Calculated properties

With G0W0@ωB97X-D3(BJ)//ωB97X-D3(BJ), we obtain for gaseous NiCl2(tmeda) (name: dichloro(tetramethylethylenediamine)nickel) (remark: not checked against measurements) a binding energy of occupied level 31 (counted from the highest, with levels of like energy grouped) of 15.2 eV, a binding energy of occupied level 32 (counted from the highest, with levels of like energy grouped) of 16.0 eV, a binding energy of occupied level 33 (counted from the highest, with levels of like energy grouped) of 16.4 eV, a binding energy of occupied level 34 (counted from the highest, with levels of like energy grouped) of 16.6 eV, a binding energy of occupied level 35 (counted from the highest, with levels of like energy grouped) of 16.7 eV and a binding energy of occupied level 36 (counted from the highest, with levels of like energy grouped) of 17.1 eV.